Simulation summary

compound, symmetry, system, theory, remark, result
Sn2InAg9, #187, "biaxial ε∥ = +3%, (0001) plane", r2SCAN, -, electronic density of states near the Fermi level (within about 0.4 eV) 0.302 states/eV per atom; avg. in-plane stress (+ = tension) 3.122 GPa
CsVAs2O7, C2, "+4.5% biaxial strain in the (010) plane, other dimensions held", r2SCAN, -, net magnetization 0.18 μB per atom
K2TeBr4I2, #12, "biaxial ε∥ = -2%, (010) plane", PBEsol, -, directionally averaged hole effective mass (harmonic mean) 0.881 mₑ; E(ε) − E(0) 2.024 meV atom⁻¹; avg. in-plane stress (+ = tension) -0.431 GPa
CoRu3NbTi3, #99, -, r2SCAN, -, net magnetization 0.23 μB per atom
Al2Co4Ir, #160, using the IrCo4Ni2 cell parameters, PBEsol, -, net magnetization 0.66 μB per atom
IrFe4Ti5, #123, -, r2SCAN, doubtful, "density ρ 7.980 g/cm^3; average nearest-neighbor distance ⟨dNN⟩ 2.579 angstrom; lattice parameter a 3.000 angstrom; unit-cell parameter c 15.15 angstrom; ⟨dNN⟩ (Ir site, 14-fold coordination) 2.828 angstrom"
NiCo4Mn, #10, -, SevenNet-0 (machine-learned potential), -, E_form 0.04 eV/atom
CuS2O7, #2, under 3 GPa, r2SCAN, -, highest spin moment of any atom 0.749 Bohr magnetons